When an isolated sheet of germanium(II) selenide (-1.5% in-plane biaxial strain) is calculated with HSEsol, the electron affinity is 3.25 eV.
We ran r²SCAN on an isolated sheet of Ga1 In1 S1 Se1 (-1% in-plane biaxial strain) (remark: doubtful) and found that its electron affinity is 4.17 eV.
When an isolated sheet of F1 Ge1 H6 P1 is calculated with PBE+D2 (remark: doubtful), the electron affinity is 3.05 eV.
We ran r²SCAN on an isolated sheet of molybdenum(IV) telluride and found that its electron affinity is 3.94 eV.
When an isolated sheet of zirconium disulphide is calculated with HSE06@PBE, the electron affinity is 4.80 eV.
When a sheet of In2TeSe is calculated with GGA-PBEsol (remark: doubtful), the electron affinity is 4.48 eV.
When a sheet of ZrPtS2Se2 (-0.75% biaxial strain in its plane) is calculated with HSE06@PBE (remark: doubtful), the electron affinity is 4.57 eV.
We ran revPBE on an isolated sheet of bismuth(III) chloride (uniaxial strain of +1.6% in the sheet plane, transverse to the shortest primitive vector, no Poisson relaxation) and found that its electron affinity is 4.34 eV.
When an isolated sheet of Mo1 Se1 Te1 is calculated with GGA-PBEsol (remark: doubtful), the electron affinity is 4.82 eV.
We ran GGA-PBE on a sheet of WMoS4 and found that its electron affinity is 5.60 eV.
When an isolated sheet of Br1 N1 Sn2 is calculated with GGA-PBE, the electron affinity is 4.74 eV.
We ran GGA-PBEsol on an isolated sheet of Nb1 Re1 S6 W1 and found that its electron affinity is 4.33 eV.
When a sheet of MoSe2 (+0.5% biaxial strain in its plane) is calculated with HSE06@PBE, the electron affinity is 3.39 eV.
We ran LDA on an isolated sheet of tungsten(IV) sulfide (+1.5% in-plane biaxial strain) and found that its electron affinity is 4.22 eV.
When a sheet of SnZnSSe is calculated with LAK (remark: doubtful), the electron affinity is 4.32 eV.
We ran GGA-PBEsol on an isolated sheet of Bi1 Sb1 Te3 (+0.5% in-plane biaxial strain) and found that its electron affinity is 4.46 eV.